DFT results

Compound & Symmetry & Method & Result \\
\hline
La$_{4}$P$_{6}$Rh$_{7}$ & Im$\bar{3}$m & r²SCAN & CIELAB lightness 73; redness (a*) 7; yellowness (b*) 11; CIELAB chroma 13 \\
AsCa$_{2}$PRh$_{2}$ & Pmc2$_{1}$ & r²SCAN & DOS at E$_{F}$ 0.66 per eV per atom \\
Cl$_{2}$Ni$_{2}$O$_{3}$Te & P2$_{1}$/m & r²SCAN+U+rVV10 & largest sphere-integrated spin magnetic moment 1.67 μ_B; min E(other magnetic orders) − min E(altermagnetic orders) -17 meV per magnetic atom \\
BaNiO3-type barium zirconium selenide & - & r²SCAN+rVV10 & reflectivity for light of wavelength 450 nm 30 %; reflectivity for light of wavelength 550 nm 32 %; reflectivity for light of wavelength 633 nm 28 %; reflectivity for light of wavelength 650 nm 28 % \\